{"formula": "orthorhombic PbSnS₂(100) surface", "sg": "Pmmn", "case": "film thickness 8.2 Å", "xc": "r²SCAN", "remark": "doubtful: it includes the strain energy of another functional's geometry", "E_surf [J/m2]": 0.1}
{"formula": "tetragonal MnPd₆In", "sg": "P4/mmm", "case": "neutral vacant indium site, 32-atom supercell", "xc": "r²SCAN", "average outward displacement of the defect's nearest neighbors [Å]": -0.034, "maximum host-atom displacement [Å]": 0.053}
{"formula": "monoclinic Cs₂Ga₂As₂O", "sg": "C2/m", "xc": "GGA-PBEsol", "remark": "without LO-TO splitting", "highest phonon wavenumber at q = 0 (without LO–TO splitting) [cm⁻¹]": 617}
{"formula": "monoclinic V₅Se₂S₂(001) surface", "sg": "C2/m", "case": "film thickness 19.3 Å", "xc": "DFT-LDA", "work function Φ [eV]": 4.0}
{"formula": "tetragonal La₂InSi₂", "sg": "P4/mbm", "case": "neutral vacant silicon site, supercell size: 30 atoms, reference: pure elements", "xc": "HSE", "remark": "doubtful: it includes the strain energy of another functional's geometry", "defect formation enthalpy ΔHf [eV]": 1.3}
{"formula": "CaPdCuZn", "sg": "R3m", "xc": "WC", "density of states within about 0.4 eV of the Fermi energy [states/eV per atom]": 0.410}
{"formula": "Rb4IrO4", "sg": "I4/m", "case": "(100) surface, 4.1 Å film", "xc": "HISS", "remark": "not the ground state", "total magnetic moment per atom [μ_B/atom]": 0.3}
{"formula": "Pd4As", "sg": "P-421c", "case": "(001) surface, 11.3 Å film", "xc": "r2SCAN+SOC", "density of states within about 0.2 eV of the Fermi energy [states/eV per atom]": 0.589}
{"formula": "Mn2Fe2PdNi5", "sg": "Pmmm", "xc": "BEEF-vdW", "density of states within about 0.4 eV of the Fermi energy [states/eV per atom]": 1.021, "degree of spin polarisation around EF [%]": -23.27, "maximum spin magnetic moment on a single atom [Bohr magnetons]": 3.458}
{"formula": "tetragonal TaNbW₂", "sg": "P4/mmm", "xc": "GGA-PBEsol", "atomic volume [Å³ per atom]": 16}
{"formula": "trigonal Ta₃NbW₈", "sg": "P3m1", "case": "neutral vacant tungsten site (site 1 of 8), 36-atom supercell", "xc": "r²SCAN", "density of states within about 0.4 eV of the Fermi energy [states/eV per atom]": 0.565}
{"formula": "alpha-nickel molybdate", "case": "titanium-on-molybdenum substitution (site 1 of 2), substitution level 1/4", "xc": "r²SCAN", "substitution energy E_sub [eV]": 0.0}
{"formula": "Ca3SiO", "sg": "Imma", "case": "P substituting for O, 1 in 6", "xc": "HSE", "remark": "doubtful: it includes the strain energy of another functional's geometry", "substitution energy E_sub [eV]": 6.1}
{"formula": "monoclinic Cu₃Zn", "sg": "C2/m", "case": "neutral vacant copper site (site 3 of 3), 32-atom supercell", "xc": "HSE", "density of states within about 0.4 eV of the Fermi energy [states/eV per atom]": 0.213}
{"formula": "monoclinic VMoSb₄", "sg": "Cm", "case": "arsenic-on-antimony substitution (next to 2 Mo, 3 Sb and 1 V), substitution level 1/24", "xc": "N12", "density of states within about 0.4 eV of the Fermi energy [states/eV per atom]": 0.506}
{"formula": "InAl4AsSb3P", "sg": "Cm", "xc": "r2SCAN+D3(BJ)", "remark": "doubtful: it includes the strain energy of another functional's geometry", "E_f [eV atom⁻¹]": -0.3}